Calculations on ThCr2Si2-type BaRu2As2 [I4/mmm] with LDA yield a density of states within about 0.2 eV of the Fermi level of 0.348 states/eV per atom.

With PBE, we obtain for the Ga2NAs (11-20) surface [P3m1] (3.6 Å thick layer) an electron affinity of 3.09 eV.

With HSE06, we obtain for HfTaTiRuO8 [P-1] a largest spin moment on one atom of 0.856 μB.

Calculations on the LaAu2 (10-11) surface [P6/mmm] (5.4 Å thick layer) with r2SCAN yield a mean distance to the nearest neighbour of 2.846 Å, a distance between the film's outermost nuclei of 3.404 Å and a shortest distance between two atoms of 2.755 Å.